{"formula": "oxygen interstitial in the subsurface region of NiAl(100) (Al-terminated)", "case": "O coverage of 1.5 atoms/nm², most favorable site at most 2.15 Å beneath the surface", "xc": "BEEF-vdW on rescaled rev-vdW-DF2 geometries", "remark": "the same calculation in rev-vdW-DF2 missed its lab check on pure metals", "relative energy vs. surface O [eV]": 2.85}